Simulation summary

HSE06+D3 predicts that monoclinic SbS2 in C2/m has an avg. distance from Sb to its 5 NNs of 2.676 Å.